With r2SCAN, we obtain for Hf2GeN4 (I-42d) a V/N of 12.7 Å3/atom.

Calculations on InSbO3 (R3m) with PBE0 yield a V/N of 15.8 Å3/atom.

With PET-OMat-S (machine-learned potential), we obtain for IrRbSe<sub>2</sub> (R3m) an arithmetic mean of the Voigt and Reuss shear moduli of 29.70 GPa, a Young's modulus E in the Hill approximation of 75.18 GPa, a single-crystal elastic constant C11 of 115.5 GPa, a single-crystal elastic constant C12 of 36.71 GPa, a single-crystal elastic constant C13 of 28.99 GPa and a single-crystal elastic constant C33 of 74.15 GPa.

With HSE06, we obtain for CaMgZn (I4mm) (constrained to the CaMgCu lattice) a calculated bandgap of 0.00 eV.